DFT results

Calculations on AgBiP₂Se₆ [R3̄] with r2SCAN+rVV10 yield a net spin moment of 0.00 Bohr magnetons per atom.

With r²SCAN, we obtain for NdPdSb [P6₃/mmc] (remark: 4f moments left out) a net spin moment of 0.00 Bohr magnetons per atom.

Calculations on MgCu2-type SrAl₂ with r²SCAN yield a net spin moment of 0.00 Bohr magnetons per atom.

Calculations on GdNiGa₃Ge [I4/mmm] with r²SCAN yield a net spin moment of 0.00 Bohr magnetons per atom.

With r2SCAN+rVV10, we obtain for GdSiI [P3̄m1] a net spin moment of 0.00 Bohr magnetons per atom.

Calculations on NiGa₂O₄ [Imma] with r2SCAN+U+rVV10 yield a net spin moment of 0.00 Bohr magnetons per atom.

Calculations on Y4Mg3Zn [P4/mmm] with r²SCAN (remark: the magnetic order is undecided) yield a net spin moment of 0.06 Bohr magnetons per atom.

With r2SCAN+rVV10, we obtain for Mo₃ReSb₄O₄F₃₆ [P1] (remark: the magnetic order is undecided) a net spin moment of 0.02 Bohr magnetons per atom.

Calculations on Bi₃AsS₆ [P2₁/m] with r2SCAN+rVV10 yield a net spin moment of 0.00 Bohr magnetons per atom.

Calculations on Ag16Mg7InO32 [I-4] with r²SCAN yield a net spin moment of 0.00 Bohr magnetons per atom.

With r²SCAN, we obtain for RaLaAlO4 [P212121] a net spin moment of 0.00 Bohr magnetons per atom.

With r²SCAN, we obtain for Ti₅₃GaC₂₇N₂₇ [P1] a net spin moment of 0.00 Bohr magnetons per atom.